Calculated properties

| Formula | Symmetry | System | Theory | Remark | Result |
|---|---|---|---|---|---|
| Ru(DMPD)2/O3 thermal ALD process for Ru on Ru(10-11) | - | doses: 10 Pa for 2 s then 100 Pa for 10 s, with 5 s purges, dmpd: 2,4-dimethylpentadienyl | a mean-field microkinetic model on optB88-vdW//rev-vdW-DF2 (worse than guessing on published processes) | this model missed its lab check; the model has no sink for the precursor's carbon, so any that stays limits growth; saturation is unsure, as dense layers rebuild the surface | lowest temperature of the ALD window (scanned from 50 to 400 °C) 175 °C |
| non-crystalline In–Ga–Zn oxide with [In]:[Ga]:[Zn] = 4:1:1 | - | O atom (bonded to 3 In; 3.67 Å from the defect) at interstitial H (charge -1; as a hydroxyl; nearest metals In at 2.6 Å, In at 2.7 Å, In at 2.7 Å, In at 2.7 Å and In at 2.7 Å) | LAK on r²SCAN geometries | such values missed their lab check; a learned potential made the glass; the structure isn't a minimum in HSE06; it may ionize in a larger cell; metals trap two of the electrons, and in HSE06 such forms are almost never as stable as charge +1 | quadrupole coupling C_Q of ¹⁷O 3.22 MHz |
| trisilylamine adsorbed on hydroxylated β-Ga2O3(010), with 5.8 terminal OH and 5.8 bridging OH per nm² | - | coverage 0.73 per nm², intact | rev-vdW-DF2//r²SCAN+rVV10 | not checked against measurements | adsorption energy (negative if bound) -0.62 eV |
| free-standing (011) slab of polar orthorhombic (Pca21) Hf0.5Zr0.5O2 with 8 cation layers | - | spontaneous polarization along c, Hf/Zr/Hf/Zr plane sequence, top and bottom surfaces each with 2 H2O added per 37 Å² | r²SCAN on r²SCAN+rVV10 geometries | the same calculation in r2SCAN+rVV10 missed its lab check; includes the effect of the field from its faces' net charge; the bare film is only metastable; it may have no barrier to the lower form; only metastable | energy change from the bare film (per H2O taken up, negative if favorable) -1.644 eV |
| hexagonal La2O3 | P-3m1 | F on O's site next to Zr on La's site, charge +2, on the O site with 6 La at 2.73 Å, atom: F with 5 La at 2.65 to 2.89 Å, 6 O at 2.96 to 3.18 Å and 1 Zr at 3.19 Å, part of the defect | r²SCAN ΔSCF | such values missed their lab check, which had only other elements | core-level F 1s binding-energy shift (relative to F on O's site at charge +1) -0.13 eV; initial-state part of the F 1s shift (relative to F on O's site at charge +1) -0.12 eV; final-state (screening) part of the F 1s shift (relative to F on O's site at charge +1) -0.01 eV |
| (2×1)-reconstructed Si(100) carrying one F on every dimer atom | - | etch step F(g) → F (on the site's own Si), with the surface's Ge-Si (the named bond) parted (the first reaction of F• near the Si-Ge back bond of (*Ge)2(*SiF)SiF; Ge in place of two of the site's Si neighbours), 1.18 nm^2 surface supercell | RPBE//r²SCAN+rVV10 | r2SCAN+rVV10 missed its lab check on barriers; a barrierless path may exist; a lower path may exist; another bond may react more easily; semilocal DFT tends to lower or remove radicals' barriers; the etchant has already bound at the start; the path was followed in a higher electronic state; the saddle may be that of another motion | activation barrier (from the start of the path) 0.11 eV; transition-state energy (relative to the separated reactants) -2.32 eV |
| wurtzite GaN | P63mc | Fe on Ga's site next to In on Ga's site, charge 0, spin 5/2, about Cs symmetry, nucleus: In with 4 N at 2.10 to 2.11 Å, part of the defect, 3.21 Å from the atom with the most spin | r²SCAN on HSE06 geometries | the isotropic part lacks core polarization | isotropic ¹¹⁵In hyperfine coupling a 8.90 MHz; axial ¹¹⁵In hyperfine coupling b (A∥ = a + 2b) 1.67 MHz |
| AlN | - | pair made of a B dopant on an Al site and a S dopant on a N site, charge 0, spin 1/2, about Cs symmetry, nucleus: Al with 4 N at 1.90 to 1.97 Å, 3.24 Å from the atom with the most spin | r²SCAN on HSE06 geometries | this charge is never the stable one; the isotropic part lacks core polarization | isotropic ²⁷Al hyperfine coupling a 97.4 MHz; axial ²⁷Al hyperfine coupling b (A∥ = a + 2b) 3.27 MHz |
| the reaction Hf(CpH)(NH2)Cl2* → Hf(CpH)Cl2* + NH2* on Hf/N-terminated HfN(100) | - | - | harmonic transition-state theory on r²SCAN+rVV10//rev-vdW-DF2 | the same calculation in rev-vdW-DF2 missed its lab check on barriers | log10 of the forward rate constant in s⁻¹ (200 °C) 4.6; log10 of the forward rate constant in s⁻¹ (300 °C) 6.1; log10 of the forward rate constant in s⁻¹ (400 °C) 7.2; log10 of the backward rate constant in s⁻¹ (300 °C, per site at unit coverages) 9.6 |
| GaAs(110) with one OH on each surface Ga atom and one H on each surface As atom | - | F atom (in F5W; bonded to W; F-W 1.85 Å; one of 4 alike) of the adsorbed product of the step O-H* + WF6 → O-WF5* + HF, adsorbate coverage of 0.74 per nm² | r²SCAN ΔSCF on r²SCAN+rVV10 geometries | not checked against measurements; the surface is metastable, as it has a lower form; the product may have lower forms; less sure, as electrons probably drifted into a level that the hole pulls down | core-level F 1s binding-energy shift (relative to F bonded to W in gaseous WF6) -2.97 eV; final-state (screening) part of the F 1s shift (relative to F bonded to W in gaseous WF6) -1.56 eV |
| interstitial O near the Al2O3/GaN(0001) interface | - | 3.8 Å into the amorphous Al2O3 from interface 1, the Ga face, (0001), of GaN against Al2O3, bonded to 2 Al + 1 Ga at charge 0, bonded to 2 Al + 1 Ga at charge -2 | HSE06 | one site in one model; the defect moves or rebonds away from this site | net spin moment (charge state -1) 1 μB; length of the O atom's shortest bond, to Al (charge state -1) 1.831 Å; intrinsic atomic orbital (IAO) charge of the O atom (charge state -1) -0.81 e; largest Hirshfeld spin of one atom, on O (charge state -1) 0.51 μB |
| cubic Y2O3 | - | Fe dopant on an Y site, yttrium site having 6 oxygen neighbours, mean distance 2.28 Å, excess of spin-up over spin-down worth 4 μB at charge +1 and 5 μB at charge 0 | HISS | such values missed their lab check | vertical emission energy if radiative (electron capture at charge +1) 3.90 eV |
| Bi atom inserted into amorphous TaC | - | geometry-optimized from the largest cavities, site average | PBEsol on r²SCAN geometries | not checked against measurements; a learned potential made the glass; the glass settled further at some sites | solution energy (against bulk Bi) 1.93 eV |
| BF(a) + H(a) → HF(a) + B(a) on Pt(111) | - | - | r²SCAN+rVV10//rev-vdW-DF2 | the same calculation in rev-vdW-DF2 missed its lab check; the saddle is only one stage's, and another may be higher; DFT didn't follow the whole path | activation barrier from the separately adsorbed reactants 2.50 eV |
| the gas-phase ligand exchange PtH2(MeCp)(CH3) + AlH3 → PtH3(MeCp) + AlH2(CH3) | - | - | PBE0-D3(BJ)//ωB97X-D3(BJ) | not checked against measurements; part of the path wasn't followed, so the barrier may be higher | transition-state enthalpy at 298 K (relative to the separated reactants, singlet path, step 1 of 2) 12.3 kJ/mol |
| MgZnSe2 | P-4m2 | Co dopant on a Zn site, ordered alloy | r²SCAN+rVV10 | - | unpaired electrons (charge +1) 4; unpaired electrons (charge 0) 3; unpaired electrons (charge -1) 2; local moment on the Co atom (charge +1, in its PAW sphere) 2.61 μB; local moment on the Co atom (charge 0, in its PAW sphere) 2.46 μB; local moment on the Co atom (charge -1, in its PAW sphere) 1.86 μB |
| argutite (GeO2) | - | Au dopant on a Ge site, charge -1, spin 1, about D2h symmetry, nucleus: Ge with 6 O at 1.81 to 1.92 Å, 3.47 Å from the atom with the most spin, mean of 4 alike | PBEsol on HSE06 geometries | the isotropic part lacks core polarization | isotropic ⁷³Ge hyperfine coupling a -12.1 MHz; axial ⁷³Ge hyperfine coupling b (A∥ = a + 2b) -0.20 MHz |
| Ta(110) (clean surface) | - | O atom (in C5MoO5; bonded to C; one of 2 alike) of the adsorbed product of the step Mo(CO)6 → Mo(CO)5* + CO*, adsorbate coverage of 0.81 per nm² | RPBE ΔSCF on r²SCAN+rVV10 geometries | its lab check passed, but had no case like this; the product may have lower forms; a charge-transfer final state, so the main line may lie higher | core-level O 1s binding energy (from the Fermi level, calibrated to one measured line) 532.26 eV |
| β-Si3N4(0001) (6.0 OH/nm², 6.0 NH/nm²) | - | Cl atom (bonded to Ta; accepting 2 H bonds from O; one of 5 alike) of intact adsorbed TaCl5, adsorbate coverage of 0.67 per nm² | r²SCAN ΔSCF on r²SCAN+rVV10 geometries | its lab check passed, but had no case like this; the surface is metastable, as it has a lower form; a bond of the surface opens | core-level Cl 2p3/2 binding energy (from the vacuum level of the adsorbate-free surface, calibrated to one measured line) 204.17 eV |
| HfO2 | Pca21 | F on O's site next to Sc on Hf's site, charge -1, spin 1/2, on the O site with 3 Hf at a mean 2.10 Å, about C1 symmetry, nucleus: F with 1 Sc at 2.14 Å and 2 Hf at 2.18 to 2.32 Å, part of the defect, 2.32 Å from the atom with the most spin | DD-PBE0 on HSE06 geometries | this charge is never the stable one; the electron may be partly the host's own | isotropic ¹⁹F hyperfine coupling a 268 MHz; axial ¹⁹F hyperfine coupling b (A∥ = a + 2b) 33.2 MHz; net spin on the atom (in its Voronoi cell) 0.076 electrons |
| the aqueous cleavage of the Si-Si bond of SiF-Si at a corner of a ten-atom cage cut from silicon and capped with H, as on a (111) face (a cluster model of silicon) by F⁻ with NH4⁺ | - | 3 further explicit waters, etchant at 1 mol/L, its parts already together, associative path | ωB97M-V/SMD//B3LYP-D4 | this method missed its lab check | electronic energy of the product complex relative to the separated reactants -134.0 kJ/mol |
| F in-diffusion at Al-terminated NiAl(100) | - | 1.5 F nm⁻², initial state: lowest-energy site ≤ 2.15 Å deep, final state: lowest-energy site 2.15–4.3 Å deep | RPBE + harmonic transition-state theory on rescaled rev-vdW-DF2 geometries and vibrations | not checked against measurements | log10 of the rate constant in s⁻¹ (200 °C) 1.8; log10 of the rate constant in s⁻¹ (300 °C) 3.6; log10 of the rate constant in s⁻¹ (400 °C) 5.0 |
| Ta substituted at the Cu position in non-crystalline Cu50Ta50 | - | mean of the per-site values | RPBE on r²SCAN geometries | not checked against measurements; a learned potential made the glass; only 1 site gave a value; sites were chosen for an easy hop of the host's atom | binding energy to a neighbouring Cu vacancy (positive if they attract) -0.16 eV |
| 4H-SiC | - | pair made of an As dopant on a Si site and a Mg dopant on a Si site, 4H polytype, charge +1, spin 1, on the hexagonal site of Si and the quasi-cubic site of Si, about Cs symmetry, nucleus: Si with 4 C at 1.85 to 1.89 Å, 3.77 Å from the atom with the most spin, mean of 2 alike | PBEsol on HSE06 geometries | - | net spin on the atom (in its Voronoi cell) 0.011 electrons |
| second intermediate in the aqueous oxidation of the Si-Si bond of Si(OH)3-SiH2OH (a cluster model of silicon) by H2O2 | - | 3 further explicit waters, etchant at 1 mol/L, multistep oxidation; at this point: adduct | B3LYP-D4/C-PCM | - | Si-Si distance (bond to the leaving group) 2.363 Å |
| amorphous GaZnO_x (Ga/Zn = 5/1) | - | Ga atom (bonded to 5 O at 1.86 to 2.10 Å), pristine structure from quench run 4 | r²SCAN with semicore states | such values missed their lab check; a learned potential made the glass; the sign means little, as η is near 1 | quadrupole coupling C_Q of ⁷¹Ga -9.1 MHz |
| gaseous Se(NH2)(NHtBu) | - | name: amido(tert-butylamido)selenium | ωB97X-D3(BJ) | - | shortest Se-N distance (center to ligand) 1.826 Å; longest Se-N distance (center to ligand) 1.831 Å; N-Se-N angle 102 degrees |
| the gas-phase ligand exchange Ti(CH3)2Cp2 + AlH3 → TiH(CH3)2Cp + AlH2Cp | - | - | PBE0-D3(BJ)//ωB97X-D3(BJ) | not checked against measurements | transition-state enthalpy at 298 K (relative to the separated reactants, singlet path, step 2 of 2) 6.2 kJ/mol |
| NiSi | Pnma | Nb impurity, element-rich limits at μ_i = μ_i(pure element) or where a vacancy formation energy reaches zero, other compounds neglected | RPBE on r²SCAN geometries | not checked against measurements; this route is in doubt | equilibrium activation energy of diffusion as an interstitial, from its most stable site (Ni-rich) 3.70 eV; equilibrium activation energy of diffusion as an interstitial, from its most stable site (Si-rich) 3.79 eV |
| Ge | - | pair made of substitutional N and O at an interstitial site, at the measured lattice, charge 0, spin 1/2, about C1 symmetry, nucleus: Ge with 4 Ge at 2.45 Å, 4.03 Å from the atom with the most spin, the higher in isotropic coupling's size of 2 such | PBEsol on HSE06 geometries | the isotropic part lacks core polarization | isotropic ⁷³Ge hyperfine coupling a -14.6 MHz; axial ⁷³Ge hyperfine coupling b (A∥ = a + 2b) -1.56 MHz |
| Al2O3 on the As-terminated (001) face of In0.5Ga0.5As | - | O atom (bonded to 3 Al at 1.72 to 1.93 Å; 4.1 Å from the defect's centre; 3.3 Å into the amorphous Al2O3 from the interface) at an O vacancy (charge 0; 2.8 Å into the amorphous Al2O3 from the interface) in a stack | r²SCAN ΔSCF on HSE06 geometries | atoms' shifts narrowly missed their lab check; one small model of the interface; the alloy is an ordered stand-in | core-level O 1s binding-energy shift (relative to the mean line inside the amorphous Al2O3 without the defect) -0.35 eV |
| GaP | - | pair made of a Cd dopant on a Ga site and a Cd dopant on a Ga site, charge -1, spin 1/2, about C2v symmetry, nucleus: P with 4 Ga at 2.35 to 2.36 Å, 3.74 Å from the atom with the most spin, mean of 4 alike | HSE06 | - | net spin on the atom (in its Voronoi cell) 0.018 electrons; net s spin on the atom (in its PAW sphere) 0.001 electrons; net p spin on the atom (in its PAW sphere) 0.012 electrons |